Calculations on Sc2Zr6Si [Immm] with HSE06 yield a mean atomic volume of 21.9 Å3/atom. Calculations on Pb2SrTeSe2 [Imm2] with PBEsol yield a mean atomic volume of 30.8 Å3/atom.